In<sub>3</sub>GaTe<sub>4</sub> [Cm] / MACE-MPA-0+D3(BJ) (machine-learned potential) / cell volume per atom 33.8 Å³/atom
Y<sub>3</sub>Fe<sub>8</sub>Ni [R-3m], neutral V<sub>Fe</sub> center (7-fold site), 36-atom cell / DFT-HSE06 / N(E) within ~0.4 eV of E<sub>F</sub> 0.451 states/eV per atom / spin polarization ratio near the Fermi energy -34.47 % / total spin moment per cell 55.27 μB / maximum spin magnetic moment on a single atom 2.950 μB
TaSe4 [C2/c], neutral Se-on-Ta antisite, 30-atom cell, Se-rich / r2SCAN+SOC (remark: doubtful: it includes the strain energy of another functional's geometry) / formation enthalpy 2.54 eV
PdAu<sub>4</sub>Ag<sub>3</sub> [I4/mmm], (100) face, 10.1 Å film / DFT-PBEsol / N(E) within ~0.2 eV of E<sub>F</sub> 0.276 states/eV per atom
TiMo<sub>2</sub> [P-3m1], (10-10) face, 7.6 Å film / HSE03 / WF 3.93 eV
MgAg<sub>3</sub>Ga<sub>3</sub>, slab model of the (10-11) surface, about 13 Å thick (on the ordered crystal's own axes) / DFT-r2SCAN / WF 4.37 eV
WMo<sub>3</sub>S<sub>2</sub>Se<sub>6</sub> [Pmm2], Fe<sub>Mo</sub> center (site 2 of 3), 1 in 6 / r2SCAN+rVV10 / total spin moment per cell 2 μB / maximum spin magnetic moment on a single atom 2.600 μB
Y3ScAg2 [P4/mmm] / DFT-PBEsol / N(E) within ~0.2 eV of E<sub>F</sub> 1.016 states/eV per atom / G<sub>Hill</sub> 30.05 GPa / isotropic Young's modulus in the Voigt–Reuss–Hill (VRH) scheme 77.64 GPa / elastic stiffness coefficient c<sub>11</sub> 98.38 GPa / elastic stiffness coefficient c<sub>12</sub> 44.13 GPa / elastic stiffness coefficient c<sub>13</sub> 49.29 GPa
Y<sub>6</sub>AuSe<sub>5</sub> [C2/m], (010) face, 12.1 Å film / DFT-HSE06 / WF 2.68 eV
CaRu4Sn6 [I-42m], Al substituting for Sn (site 1 of 2), 1 in 18 / DFT-HSE06 / N(E) within ~0.4 eV of E<sub>F</sub> 0.458 states/eV per atom
Ga<sub>2</sub>PSb [Cm], (010) face, 4.1 Å film / PBEsol+D3(BJ) / IP 5.07 eV
Sc<sub>5</sub>O<sub>2</sub> [P-1], Mo<sub>Sc</sub> center (site 3 of 3), 1 in 20 / MS-B86bl / N(E) within ~0.4 eV of E<sub>F</sub> 0.882 states/eV per atom